| Crystal | Space group | Method | Width of hyperbolic range [eV] | Mean interband ε2 from 800 to 2500 nm |
|---|---|---|---|---|
| Pd2Ir3La | P6/mmm, #191 | r²SCAN | 0.00 | 53 |